Calculated properties

According to HISS, the YCu4Zn2(1 0 1) surface in I4/mmm (3.9 Å slab) has a DOS near EF (about ±0.2 eV) of 0.413 states/eV per atom. According to HSE06, the Pd8ZnIn2(1 1 0) surface in C2/m (11.7 Å slab) has a DOS near EF (about ±0.2 eV) of 0.281 states/eV per atom. According to r2SCAN+SOC, the ZrAuIn(11-20) surface in P63/mmc (4.8 Å slab) has a DOS near EF (about ±0.2 eV) of 0.968 states/eV per atom. According to v2-sregTM, Ir2Rh in Immm has a DOS near EF (about ±0.2 eV) of 0.982 states/eV per atom and an average Fermi velocity of 5.494 10⁵ m/s. According to HSE06, the (101) surface of Mg5Y in P4/mmm (6.7 Å film) (remark: doubtful) has a DOS near EF (about ±0.2 eV) of 0.757 states/eV per atom. According to PBEsol, the (110) surface of Mg2ScZn in P4mm (4.4 Å film) has a DOS near EF (about ±0.2 eV) of 0.881 states/eV per atom. According to v2-sregTM, the Ca2Cu3O5(1 0 0) surface in Cmmm (7.7 Å slab) has a DOS near EF (about ±0.2 eV) of 0.593 states/eV per atom. At the r2SCAN+D3(BJ) level, the Ti3VC2N2(0 1 0) surface in C2/m (7.5 Å slab) (remark: doubtful: the average over energy may be far from the value at the Fermi level itself, and can even change the other way) shows a DOS near EF (about ±0.2 eV) of 0.461 states/eV per atom.